lead atom replacing tungsten in a free-standing 2H-WSe2 monolayer | HSE06 (remark: a charge is only barely stable; such values missed their lab check) | transition level ε(-/2-) measured from the VBM: 1.94 eV | transition level ε(-/2-) measured down from the CBM: 0.14 eV | ε(-1/-2) vs. vacuum: -3.54 eV